Computed values

LaNi2SbN(100) (space group Cmcm, no. 63), film thickness 7.5 Å by r2SCAN => avg. NN distance rNN 2.112 Å, slab thickness between the outermost nuclei 6.508 Å, shortest interatomic contact 1.755 Å